Computed values

r2SCAN predicts that a (221)-oriented surface of Ni4FeGd (Cmmm) has a work function of 3.88 eV.